- CdI2-type SnSe₂, substitutional Rh impurity at the Sn site, sublattice concentration 1/9: optB88-vdW energy of substitution -0.39 eV
- Pt₅S₃Se₅Te₂ (P3m1), substitutional As impurity at the S site (site 3 of 3), sublattice concentration 1/9: SOGGA (remark: doubtful: it includes the strain energy of another functional's geometry) energy of substitution 0.04 eV